Simulation summary

With r²SCAN+rVV10, we obtain for the (102) face of tetragonal Ba5Bi2O2 (#123) a surface energy σ of 0.59 J/m2. Calculations on the (130) surface of CdZn4O5 (Pna21) with DFT (r2SCAN) yield a surface energy σ of 1.06 J/m2. With DFT (r2SCAN), we obtain for the (11-23) face of rhombohedral Re3WZr2 (#148) a surface energy σ of 3.05 J/m2. Calculations on the (001) face of tetragonal AsCuPt5 (#123) with r²SCAN+rVV10 yield a surface energy σ of 1.29 J/m2. Calculations on rhombohedral B2S4Sr (#148) with DFT (r2SCAN) yield an E_f of -1.09 eV/atom. Calculations on monoclinic Fe2Mg7O9 (#5) with r²SCAN+U yield a modulus of elasticity in shear of 110 GPa and a Young's modulus E of 271 GPa. Calculations on the (20-21) face of hexagonal Pd2Sn3 (#194) with DFT (r2SCAN) yield an electron work function of 4.44 eV. With DFT (r2SCAN), we obtain for rhombohedral F2Hf2N3Sc2 (#166) a modulus of elasticity in shear of 69 GPa and a Young's modulus E of 166 GPa. Calculations on triclinic BiO5Tc (#2) with r²SCAN+rVV10 yield a modulus of elasticity in shear of 14 GPa and a Young's modulus E of 36 GPa. Calculations on BaCu9Ge4 (I4/mcm) with DFT (r2SCAN) yield a density ρ of 8.08 g/cm3, a decomposition energy ΔEd (compound minus competing phases) of -11 meV per atom, a cohesive energy of 3.92 eV/atom and a N(EF) of 0.18 per eV per atom. Calculations on trigonal As6Be5Sr3Zn (#157) with r²SCANh yield a calculated direct gap Eg^dir of 2.01 eV, a calculated Eg^SOC of 1.20 eV, a density ρ of 4.64 g/cm3 and a decomposition energy ΔEd (compound minus competing phases) of 24 meV per atom. With DFT (r2SCAN), we obtain for tetragonal BiO8TaTh2 (#121) a bulk modulus B of 132 GPa. With DFT (r2SCAN), we obtain for the (172) face of orthorhombic Co4Cu3Hf4Mg3Sb7 (#44) (NSP calculation) (remark: may be polar) a surface energy σ of 1.44 J/m2. Calculations on rhombohedral CdHg2Te4Zn (#160) with hybrid DFT (HSE06) yield a calculated direct gap Eg^dir of 0.62 eV and a calculated Eg^SOC of 0.31 eV. With DFT (r2SCAN), we obtain for cubic Ce2La2O7 (#227) a modulus of elasticity in shear of 65 GPa and a Young's modulus E of 168 GPa. Calculations on orthorhombic In2MgSe4 (#74) with an optimally tuned hybrid with spin-orbit coupling yield a calculated bandgap of 1.23 eV.